Simulation summary

YRe2SiB in Cmcm by MACE-MPA-0 (machine-learned potential) → energy of formation -0.48 eV per atom